Simulation summary

DFT-HSE06 run on orthorhombic Mg6Pd2AlGa (Pmm2, no. 25), -0.5% uniaxial strain along [010] finished: D(E) averaged from about 0.2 eV below to about 0.2 eV above EF = 0.304 states/eV per atom, uniaxial stress (tension positive) = -0.425 GPa